Task: estimate the r2SCAN+U result for melilite-type Ba2MnO7Si2.
Answer: u_rms,∥c(Ba, 298 K) 0.088 Å, Ba RMS displacement ⊥ c at 298 K 0.089 Å, u_rms,∥c(Mn, 298 K) 0.102 Å, Mn RMS displacement ⊥ c at 298 K 0.079 Å, u_rms,∥c(Si, 298 K) 0.072 Å and Si RMS displacement ⊥ c at 298 K 0.076 Å

Q: What does r²SCAN give for indium niobate (No. 13)?
A: The √⟨u_a²⟩ of O at 298 K is 0.079 Å, the O rms displacement from equilibrium along b, ⟨u_b²⟩^(1/2), at 298 K is 0.080 Å and the u_rms,∥c(O, 298 K) is 0.078 Å.

Task: estimate the r²SCAN result for CaGe2Ni (No. 63).
Answer: √⟨u_a²⟩ of Ge at 298 K 0.102 Å, Ge rms displacement from equilibrium along b, ⟨u_b²⟩^(1/2), at 298 K 0.083 Å and u_rms,∥c(Ge, 298 K) 0.081 Å

Task: estimate the r²SCAN result for Ba2La2O5 (Pnma).
Answer: √⟨u_a²⟩ of Ba at 298 K 0.114 Å, Ba rms displacement from equilibrium along b, ⟨u_b²⟩^(1/2), at 298 K 0.101 Å, u_rms,∥c(Ba, 298 K) 0.110 Å, √⟨u_a²⟩ of La at 298 K 0.092 Å, La rms displacement from equilibrium along b, ⟨u_b²⟩^(1/2), at 298 K 0.092 Å and u_rms,∥c(La, 298 K) 0.091 Å

Task: estimate the r²SCAN result for Ba2RhOF6 (Cc).
Answer: √⟨u_a²⟩ of O at 298 K 0.113 Å, O rms displacement from equilibrium along b, ⟨u_b²⟩^(1/2), at 298 K 0.099 Å, u_rms,∥c(O, 298 K) 0.071 Å, √⟨u_a²⟩ of F at 298 K 0.119 Å, F rms displacement from equilibrium along b, ⟨u_b²⟩^(1/2), at 298 K 0.120 Å and u_rms,∥c(F, 298 K) 0.115 Å

Task: estimate the r²SCAN result for Bi3CuS6Sr (No. 26).
Answer: √⟨u_a²⟩ of Sr at 298 K 0.091 Å, Sr rms displacement from equilibrium along b, ⟨u_b²⟩^(1/2), at 298 K 0.120 Å, u_rms,∥c(Sr, 298 K) 0.112 Å, √⟨u_a²⟩ of Bi at 298 K 0.111 Å, Bi rms displacement from equilibrium along b, ⟨u_b²⟩^(1/2), at 298 K 0.138 Å and u_rms,∥c(Bi, 298 K) 0.124 Å

Q: What does r²SCAN give for AsTeTi (No. 71)?
A: The √⟨u_a²⟩ of Ti at 298 K is 0.069 Å, the Ti rms displacement from equilibrium along b, ⟨u_b²⟩^(1/2), at 298 K is 0.069 Å, the u_rms,∥c(Ti, 298 K) is 0.065 Å, the √⟨u_a²⟩ of As at 298 K is 0.074 Å, the As rms displacement from equilibrium along b, ⟨u_b²⟩^(1/2), at 298 K is 0.070 Å and the u_rms,∥c(As, 298 K) is 0.078 Å.

Task: estimate the r²SCAN result for Co2GaSbV2 (No. 122).
Answer: u_rms,∥c(V, 298 K) 0.064 Å, V RMS displacement ⊥ c at 298 K 0.065 Å, u_rms,∥c(Co, 298 K) 0.063 Å, Co RMS displacement ⊥ c at 298 K 0.063 Å, u_rms,∥c(Ga, 298 K) 0.066 Å and Ga RMS displacement ⊥ c at 298 K 0.070 Å

Task: estimate the r2SCAN+U result for Ba6Ni5O15 (No. 155).
Answer: u_rms,∥c(Ba, 298 K) 0.090 Å, Ba RMS displacement ⊥ c at 298 K 0.081 Å, u_rms,∥c(Ni, 298 K) 0.071 Å, Ni RMS displacement ⊥ c at 298 K 0.070 Å, u_rms,∥c(O, 298 K) 0.085 Å and O RMS displacement ⊥ c at 298 K 0.089 Å

Q: What does r2SCAN+rVV10 give for CaSe3Sn (No. 148)?
A: The u_rms,∥c(Ca, 298 K) is 0.126 Å, the Ca RMS displacement ⊥ c at 298 K is 0.117 Å, the u_rms,∥c(Sn, 298 K) is 0.117 Å, the Sn RMS displacement ⊥ c at 298 K is 0.102 Å, the u_rms,∥c(Se, 298 K) is 0.117 Å and the Se RMS displacement ⊥ c at 298 K is 0.114 Å.

Q: What does r2SCAN+U give for GaO8V3Zn2 (No. 148)?
A: The u_rms,∥c(O, 298 K) is 0.068 Å and the O RMS displacement ⊥ c at 298 K is 0.068 Å.

Q: What does r²SCAN give for strontium metaphosphate (No. 14)?
A: The √⟨u_a²⟩ of Sr at 298 K is 0.104 Å, the Sr rms displacement from equilibrium along b, ⟨u_b²⟩^(1/2), at 298 K is 0.090 Å, the u_rms,∥c(Sr, 298 K) is 0.095 Å, the √⟨u_a²⟩ of P at 298 K is 0.084 Å, the P rms displacement from equilibrium along b, ⟨u_b²⟩^(1/2), at 298 K is 0.092 Å and the u_rms,∥c(P, 298 K) is 0.094 Å.

Task: estimate the r²SCAN result for AgF6RhZn (No. 163).
Answer: u_rms,∥c(Ag, 298 K) 0.110 Å, Ag RMS displacement ⊥ c at 298 K 0.130 Å, u_rms,∥c(Zn, 298 K) 0.145 Å, Zn RMS displacement ⊥ c at 298 K 0.103 Å, u_rms,∥c(Rh, 298 K) 0.121 Å and Rh RMS displacement ⊥ c at 298 K 0.096 Å

Task: estimate the r²SCAN result for Cs2Ge3HfO9 (No. 176).
Answer: u_rms,∥c(Cs, 298 K) 0.124 Å, Cs RMS displacement ⊥ c at 298 K 0.127 Å, u_rms,∥c(Hf, 298 K) 0.064 Å, Hf RMS displacement ⊥ c at 298 K 0.076 Å, u_rms,∥c(Ge, 298 K) 0.077 Å and Ge RMS displacement ⊥ c at 298 K 0.073 Å

Task: estimate the r²SCAN result for ScGeSbO6 (P42nm).
Answer: u_rms,∥c(O, 298 K) 0.062 Å and O RMS displacement ⊥ c at 298 K 0.074 Å

Q: What does r2SCAN+rVV10 give for K2MnSe2 (No. 72)?
A: The √⟨u_a²⟩ of Se at 298 K is 0.152 Å, the Se rms displacement from equilibrium along b, ⟨u_b²⟩^(1/2), at 298 K is 0.140 Å and the u_rms,∥c(Se, 298 K) is 0.122 Å.